{"compound": "MgPd2Pb", "space_group": "#225", "method": "r2SCAN meta-GGA", "Pd d-band mismatch vs. Cu (occupied states) [eV]": 0.16}
{"compound": "FeVO4·H2O", "space_group": "P-1", "method": "r2SCAN+U", "maximum local magnetic moment [μB]": 3.98, "magnetic polarization J [T]": 0.00, "energy advantage of parallel spin alignment over the best alternative arrangement [meV per magnetic atom]": -9}
{"compound": "RbTiO2", "space_group": "I-42d", "method": "r2SCAN meta-GGA", "volume [Å3/atom]": 17}
{"compound": "RbTaOF4", "space_group": "#12", "method": "r2SCAN+rVV10", "E_f [eV/atom]": -3.4}